Computed values

1. LiCdPSe$_4$ (I-4, tetragonal): WC average volume per atom 26.4 Å3/atom
2. Bi2SO6 (Ccce): EV93 direction-averaged optical dielectric constant 4.848, direction-averaged n(0) 2.202
3. ScBrCl$_2$ (P1, triclinic): r²SCAN+D3(BJ) mean bond length at the Cl site for 2-fold coordination 2.492 angstrom
4. NaCaCoH$_6$ (F-43m, cubic): r2SCAN (remark: without LO-TO splitting) ω$_{max}$(Γ) 1878 cm⁻¹
5. TaNi$_3$ (Pm-3n, cubic): LDA N(E) within ~0.2 eV of E$_F$ 0.878 states/eV per atom
6. W$_2$CrMo$_3$ (Amm2, orthorhombic): PBEsol average volume per atom 14.8 Å3/atom
7. BaScTe$_2$F (P4/mmm, tetragonal): PET-MAD-S 1.6 (machine-learned potential) second-order elastic constant C$_{44}$ 26.42 GPa, Poisson's ratio from the Hill-averaged bulk and shear moduli 0.239, speed of sound (longitudinal, polycrystalline) 4.301 km/s, transverse acoustic velocity v$_T$ in polycrystalline form 2.518 km/s, Θ$_D$ (elastic) 271.8 K
8. ordered Hg$_{0.8}$Zn$_{0.2}$S (I-4m2, tetragonal), +1% uniaxial strain along [100]: r²SCAN+D3(BJ) average volume per atom 24.3 Å3/atom
9. Fe$_9$SnSi$_2$ (Immm, orthorhombic): PBEsol mass density 8.282 g/cm3, average nearest-neighbour interatomic distance 2.388 angstrom, a-axis lattice constant 3.986 angstrom, cell parameter along the b axis 5.706 angstrom, c-axis length 11.94 angstrom, mean bond length at the Sn site for 8-fold coordination 2.538 angstrom
10. NbZrTi$_2$N$_4$ (Pmm2, orthorhombic): PBEsol average volume per atom 10.2 Å3/atom
11. SrAlPdGe$_2$ (I-4m2, tetragonal): PET-MAD-S 1.6 (machine-learned potential) (remark: without LO-TO splitting) ω$_{max}$(Γ) 302 cm⁻¹
12. CdPb$_2$I$_6$ (C2/m, monoclinic): r²SCAN+rVV10 mass density 5.857 g/cm3, average nearest-neighbour interatomic distance 3.106 angstrom, a-axis lattice constant 16.17 angstrom, cell parameter along the b axis 4.429 angstrom, c-axis length 10.48 angstrom, conventional-cell β 103.4 degrees
13. Mg$_3$BN$_3$ (P6$_3$/m, hexagonal), at 12 GPa: PET-OMAD-S (machine-learned potential) lattice thermal conductivity at 300 K, averaged over x, y and z 26.38 W/mK, κ$_{lat}$ ⊥ c at 300 K 23.53 W/mK, κ$_L$,c(300 K) 32.08 W/mK, mean κ$_{lat}$ of the monoisotopic crystal at T = 300 K 27.62 W/mK
14. Ti$_2$VPt (P4/mmm, tetragonal): HSE06 formation energy per atom -0.58 eV/atom
15. Nb$_2$Ti$_2$CN (Pm, monoclinic): PBEsol (remark: doubtful: it relaxed to a cell whose proportions differ from the given one's by over 8%) lowest optical-branch frequency at the BZ center (negative for an imaginary mode) 87.52 cm⁻¹, λ$_{ep}$ 0.397, electron MFP at 300 K 4.154 nm
16. RhPdZnGa (F-43m, cubic): MACE-MPA-0 (machine-learned potential) formation energy per atom -0.61 eV/atom
17. ordered Al$_2$As$_{0.5}$Sb$_{0.5}$Bi (P2/m, monoclinic): HSE06 N(E) within ~0.2 eV of E$_F$ 0.374 states/eV per atom
18. ordered SnS$_{0.2}$Se$_{0.4}$Te$_{0.4}$ (R3m, rhombohedral): PET-OMat-S (machine-learned potential) second-order elastic constant C$_{11}$ 63.16 GPa, second-order elastic constant C$_{12}$ 23.94 GPa, second-order elastic constant C$_{13}$ 22.03 GPa, second-order elastic constant C$_{33}$ 33.35 GPa, second-order elastic constant C$_{44}$ -43.03 GPa
19. Ru$_5$Ni (P-6m2, hexagonal): HSEsol theoretical band-gap energy 0.00 eV
20. LaYGa2Si2 (P-3m1), on the lattice of LaYGa2Al2: PBEsol average nearest-neighbour interatomic distance 2.717 angstrom, mean Si-site bond distance (CN = 3) 2.486 angstrom
21. MnAlSi (Pnma, orthorhombic): r2SCAN (remark: doubtful) directional harmonic mean hole mass ⟨1/m$_h$*⟩⁻¹ 1.141 m0
22. NaCsSeF6 (P312, #149): HSE06 theoretical minimum direct energy gap 5.866 eV
23. TiRh$_3$ (Pm-3m, cubic), +3% uniaxial strain along [001]: HSE06 N(E) within ~0.2 eV of E$_F$ 0.610 states/eV per atom, average electron speed at the Fermi level 5.499 10⁵ m/s, strain energy E$_s$ 11.26 meV per atom, uniaxial stress (+ tensile, − compressive) 8.895 GPa
24. GaBNP (P3m1): PBEsol on HSE06 bands + spin-orbit coupling mean mobility of electrons over crystal directions at 300 K 1074 cm²/(V s), μ$_n$ (⊥ c, T = 300 K) 926.4 cm²/(V s), electron mobility μ$_e$ in the c direction at 300 K 1370 cm²/(V s), orientation-averaged mobility of holes at 300 K 211.3 cm²/(V s), 300 K ab-plane hole mobility μ$_h$ 277.1 cm²/(V s), μ$_h$ along c at 300 K 79.84 cm²/(V s)
25. GaB$_2$As$_2$Sb (Imm2, orthorhombic): r²SCAN+rVV10 (remark: doubtful: it includes the strain energy of another functional's geometry) formation energy per atom 0.09 eV/atom
26. Cd2GeSe4 (I-42m): r2SCAN average volume per atom 28.7 Å3/atom
27. Ag4TiTe2S2 (C2): HSE06 theoretical band-gap energy 1.93 eV
28. Rh$_4$Ni (I4/m, tetragonal): r2SCAN lowest optical-branch frequency at the BZ center (negative for an imaginary mode) 156.0 cm⁻¹
29. Rb6H4IBr (C2/m): r2SCAN static relative permittivity 7.1
30. Rb$_2$SeCl$_4$Br$_2$ (I4/mmm, tetragonal): PBEsol static relative permittivity 9.1
31. V$_6$CN$_5$ (Amm2, orthorhombic): PBEsol electrical resistivity at 300 K 17.7 μΩ-cm
32. AgIrS$_2$ (R-3m, rhombohedral): PET-OMat-S (machine-learned potential) compression modulus 96 GPa